Calculations on the intermetallic PtGa(10-10) surface (P63/mmc, #194) (sites: 2) with the study of adsorption in the RPA (on RPBE's orbitals and structures) yield an E_top − E_other for CO (RPA, most favorable other site) of 0.03 eV.
Calculations on the (001) surface of Ti2Pd9Sb (titanium palladium antimonide) (P4/mmm, #123) with the study of adsorption in the RPA (on RPBE's orbitals and structures) yield an E_top − E_other for CO (RPA, most favorable other site) of 0.08 eV.
With the study of adsorption in the RPA (on RPBE's orbitals and structures), we obtain for the intermetallic TiRh3Al2(100) surface (C2/m, #12) (sites: 2) an E_top − E_other for CO (RPA, most favorable other site) of -0.13 eV.
Calculations on the intermetallic ScMg2Rh2(001) surface (I4/mmm, #139) (sites: 2) with the study of adsorption in the RPA (on RPBE's orbitals and structures) yield an E_top − E_other for CO (RPA, most favorable other site) of -0.10 eV.
Calculations on the intermetallic Pt3Ag(110) surface (Cmmm, #65) with the study of adsorption in the RPA (on RPBE's orbitals and structures) yield an E_top − E_other for CO (RPA, most favorable other site) of -0.17 eV.
With the study of adsorption in the RPA (on RPBE's orbitals and structures), we obtain for the (001) surface of TiMoGa6 (I41/amd) an E_top − E_other for CO (RPA, most favorable other site) of -0.40 eV.
Calculations on the intermetallic HfPt5Zn2(001) surface (I4/mmm, #139) (sites: 2) with the study of adsorption in the RPA (on RPBE's orbitals and structures) yield an E_top − E_other for CO (RPA, most favorable other site) of 0.75 eV.
Calculations on the intermetallic MgRh2Sn2(11-20) surface (P-3m1, #164) (sites: 2) with the study of adsorption in the RPA (on RPBE's orbitals and structures) yield an E_top − E_other for CO (RPA, most favorable other site) of -0.41 eV.